DFT results

Calculations on ordered Ga0.5Al0.5P0.5Sb0.5 (P3m1, no. 156) with PBEsol yield a lowest zone-center optical phonon frequency (negative if imaginary) of 51.95 cm⁻¹. With MACE-MPA-0 (machine-learned potential), we obtain for LaPdAs (I4_1md, no. 109) a lowest zone-center optical phonon frequency (negative if imaginary) of 38.08 cm⁻¹. Calculations on MnGaB (Cmmm) with PBEsol yield a lowest zone-center optical phonon frequency (negative if imaginary) of 67.46 cm⁻¹. With vdW-DF2, we obtain for NaO2Cl (Cmcm, no. 63) a lowest zone-center optical phonon frequency (negative if imaginary) of -57.57 cm⁻¹. With PET-MAD-S 1.6 (machine-learned potential), we obtain for ordered Cd0.5Zn0.5Se0.75Te0.25 (C2, no. 5) a lowest zone-center optical phonon frequency (negative if imaginary) of 50.47 cm⁻¹. When unstrained LiF2H (R-3m) is measured, the refractive index is 1.408 (at 589 nm, greatest principal value). Calculations on LiF2H (R-3m, no. 166) ((11-20) plane strained biaxially by +1.5%) with PBEsol yield a lowest zone-center optical phonon frequency (negative if imaginary) of 147.6 cm⁻¹, an average high-frequency dielectric constant of 1.927 and a polarization-averaged long-wavelength refractive index of 1.388. Calculations on Mn4GaGe3 (R3, no. 146) with MACE-MPA-0 (machine-learned potential) yield a lowest zone-center optical phonon frequency (negative if imaginary) of 101.2 cm⁻¹. Calculations on La2ZrN2Se2 (I4/mmm) with PBEsol yield a lowest zone-center optical phonon frequency (negative if imaginary) of -252.8 cm⁻¹. With Stillinger-Weber (force field), we obtain for ordered Cd0.25Zn0.5Hg0.25S (I-4, no. 82) a lowest zone-center optical phonon frequency (negative if imaginary) of 102.9 cm⁻¹. With MACE-MPA-0 (machine-learned potential), we obtain for CoAuCuSn3 (P-3m1, no. 164) a lowest zone-center optical phonon frequency (negative if imaginary) of 37.99 cm⁻¹. With HISS, we obtain for TiRu4In (F-43m, no. 216) a lowest zone-center optical phonon frequency (negative if imaginary) of -102.9 cm⁻¹. With PET-OMAD-S (machine-learned potential), we obtain for Pt2CuZn (I4/mmm, no. 139) a lowest zone-center optical phonon frequency (negative if imaginary) of 100.7 cm⁻¹.